Simulation summary

At the DFT (PBEsol) level, NaAgSeTe2 in C2/c shows a volume of 29 Å³ per atom.
According to r2SCAN meta-GGA, Lu2CN2O2 in P63/mmc has a volume of 13 Å³ per atom.